Calculated properties

1. N-Nb2O5 [C2/m], -1.2% biaxial strain in the (001) plane: r2SCAN+D3(BJ)-ATM electron effective mass 0.72 m0; vs measured: unstrained Nb2O5 (phase not stated): electron mass 3 m_e (density-of-states)
2. ZnO, under biaxial strain of -1.2% in the (10-10) plane: r2SCAN electron effective mass 0.19 m0; vs measured: unstrained ZnO (wurtzite, P63mc): electron mass 0.24 m_e
3. AgAlSiS4 [C2]: r2SCAN (remark: doubtful: two programs disagree under PBEsol) electron effective mass 1.34 m0
4. cubic Kr [Fm-3m], under 4 GPa: HSE06+D3 electron effective mass 0.38 m0; vs measured: Kr (solid, Fm-3m) at ambient pressure: electron mass 0.5 m_e (from Wannier series of methyl iodide impurity, impurity absorption spectra)
5. tetragonal NaMg4PAs2 [P4/mmm]: PBEsol electron effective mass 0.38 m0
6. rhombohedral NbSeSH [R3m], -1.5% axial strain in the [11-20] direction: LDA (remark: doubtful) electron effective mass 0.64 m0
7. monoclinic Ag2Al2S3Te [C2], +1.6% axial strain in the [001] direction: r2SCAN electron effective mass 0.23 m0
8. orthorhombic ScAl2GaN4 [Cmmm]: LAK electron effective mass 0.58 m0